DFT results

α-cristobalite SiO2(101) with 4.9 single silanols per nm², C atom (in C6H20Hf2N3O3; bonded to 3 H and N; one of 6 alike) of the adsorbed product of the step Hf-O-H* + Hf(NMe2)4 → Hf-O-Hf(NMe2)3* + HNMe2 (earlier: HfCl4 binds at O-H and loses Cl as HCl, then H2O replaces the grafted group's Cl with OH, releasing HCl (three times)), coverage 0.61 per nm² by HSE06 ΔSCF on r2SCAN+rVV10 geometries (remark: not checked against measurements; the product may have lower forms) → core-level C 1s binding-energy shift (relative to C bonded to 3 H and N in gaseous Hf(NMe2)4, a mean over 8 such atoms) -0.18 eV
amorphous indium gallium oxide with an atomic In:Ga ratio of 1:2, Ga atom (bonded to 4 O; 3.29 Å from the defect) at an O vacancy (charge 0; the missing O was bonded to 1 In and 2 Ga; nearest metals Ga at 1.5 Å, In at 1.5 Å, Ga at 2.5 Å, Ga at 3.3 Å and In at 3.4 Å) by LAK on r2SCAN geometries (remark: such values missed their lab check; a learned potential made the glass) → quadrupole coupling C_Q of ⁷¹Ga 12.4 MHz
bond-breaking step that turns adsorbed AlHCl into adsorbed AlH plus chlorine adatom on Al/Ru-terminated RuAl(110) by rev-vdW-DF2 (remark: this method puts whole depositions too far uphill) → reaction energy (each species adsorbed separately) 0.63 eV
magnesium oxide, Hf replacing Mg (Hf_Mg), charge 0, spin 1, about C2h symmetry, nucleus: Mg with 6 O at 2.10 to 2.18 Å, 2.95 Å from the atom with the most spin, mean of 2 alike by HSE06 (remark: the isotropic part lacks core polarization) → principal ²⁵Mg hyperfine value (smallest in size) -2.12 MHz, principal ²⁵Mg hyperfine value (middle in size) -2.24 MHz, principal ²⁵Mg hyperfine value (largest in size) -3.28 MHz